| Compound | Symmetry | System | Theory | Remark | Result | measured |
|---|---|---|---|---|---|---|
| dimagnesium silicate | Fddd, #70 | (0 1 0)-oriented surface, 9.3 Å film | HSE06 hybrid DFT | - | computed band gap 5.50 eV | bulk Mg2SiO4 (forsterite, Pnma): optical gap 7.5 eV (single crystal, onset of absorption, possibly excitonic, band gap may be higher, optical transmission) |
| FePd2O6 | P-31m, #162 | sheet, 3 layers | rVV10 | - | computed band gap 0.00 eV | - |
| Cu5Sn | Cmmm | - | HSE03 | - | computed band gap 0.00 eV | Cu5Sn (phase not stated): band gap 0 eV (metallic, no gap) |
| 1T-vanadium dibromide | - | sheet, 2 layers | HSE06+D3 | not the ground state | electron affinity 2.43 eV | - |